Task: estimate the BLYP result for Sn3SiO8 (Cmmm) (+3% biaxial strain in the (100) plane, other dimensions held).
Answer: mean electron mass 0.16 m_e

Q: What does r²SCAN give for Ca5Ga2As6 (Pbam) (+2.4% biaxial strain in the (100) plane, other dimensions held)?
A: The computed smallest direct gap is 0.373 eV.